r²SCAN+rVV10 run on free-standing (-101) slab of monoclinic (P21/c) ZrO2 with 8 cation layers, 3 substitutional (NH)_O per 35 Å² of each surface (remark: not checked against measurements; sensitive to the arrangement of H) finished: abs. face-to-face vacuum-level offset = 0.00 eV, ionisation energy change ΔIE from the bare film (bulk band-edge reference, two-face average) = -1.20 eV
r²SCAN on r²SCAN+rVV10 geometries run on vacuum-separated HfO2 (112) slab containing 8 cation planes and constructed from the tetragonal structure (space group P42/nmc), reference cell for hkl: 3.6 × 3.6 × 5.2 Å, adsorbate loading per face: 5 H2O per 36 Å² (remark: not checked against measurements; the film left that phase as it relaxed, and what it became depends on the search; some molecules are loosely bound and turn easily; sensitive to the arrangement of H) finished: abs. face-to-face vacuum-level offset = 0.01 eV
r²SCAN on r²SCAN+rVV10 geometries run on free-standing (001) slab of monoclinic (P21/c) Hf0.5Zr0.5O2 with 2 cation layers, layered Hf/Zr ordering, 2 adsorbed H2O per face, 27 Å² surface cell (remark: not checked against measurements; sensitive to the arrangement of H) finished: abs. face-to-face vacuum-level offset = 0.24 eV